{"formula": "tetragonal HfSiO₄(110) on cubic MgO(100)", "xc": "r2SCAN+rVV10 with HSE06 band edges", "valence band offset E_v(HfSiO₄) − E_v(MgO) [eV]": -1.86, "conduction band offset E_c(HfSiO₄) − E_c(MgO) [eV]": -1.26}
{"formula": "tetragonal TiAl₃(101) on a trigonal CaSb₂O₆(101̄1) substrate, lattice match 3", "xc": "r2SCAN+rVV10 with HSE06 band edges", "remark": "this method failed a lab check: a barrier's change between two metals on one substrate", "n-type Schottky barrier [eV]": 0.229, "p-type Schottky barrier [eV]": 4.58}